DFT results

| Formula | Symmetry | Case | Functional | Result | measured |
|---|---|---|---|---|---|
| Cu2Mn2O5 | C2/m | - | r²SCAN | largest atomic moment 2.93 μB; magnetisation 0.58 T; size of the spin polarisation at Fermi level 100 %; lead of parallel spins over the best other order 8 meV per magnetic atom | - |
| CsMgPO4 | P-3 | - | r²SCAN | density 3.58 g/cm³; energy above competing phases 14 meV/atom; cohesive energy 5.16 eV/atom | - |
| hexagonal LaCl3 | P63/m | - | r²SCAN | bulk modulus 35 GPa | bulk modulus 30.1 GPa |
| WO3 | C2 | - | r2SCAN+rVV10 | density 7.42 g/cm³; energy above competing phases -65 meV/atom; cohesive energy 6.56 eV/atom | WO3 (P21/c): density 7.27 g/cm³ (X-ray density), cohesive energy 2439.8 kJ/mol (enthalpy of atomisation at 298.15 K) |
| LiH3F4 | Cmc2_1 | - | r²SCAN | density 1.24 g/cm³; cohesive energy 3.54 eV/atom | - |
| RbCoO2 | I-42d | transition: Néel | r2SCAN+rVV10 fit to orders, Monte Carlo | Néel temperature by the fit to orders 747 K | - |
| NaMn2AsTe | I4mm | - | r²SCAN | energy of formation -0.64 eV/atom | - |
| Fe3RhF12 | R-3c | - | r2SCAN+U | net moment 0.00 μB/atom | - |